HSE06 predicts that RbAgNiCl6 (P312) has a calculated Eg^dir of 1.40 eV.
HSE06 predicts that monoclinic C2H8NCl (P21/m, #11) has a calculated Eg^dir of 7.13 eV and a calculated SOC-corrected band gap of 7.12 eV.
r2SCAN+rVV10 gives tetragonal Cs2CeSe2I2 (I4/mmm, #139) a calculated Eg^dir of 0.34 eV and a calculated SOC-corrected band gap of 0.23 eV.
HSE06 gives CsH2SI (Pmma) a calculated Eg^dir of 4.72 eV, a calculated SOC-corrected band gap of 4.50 eV and a calculated minimum vertical band gap in the presence of SOC of 4.50 eV.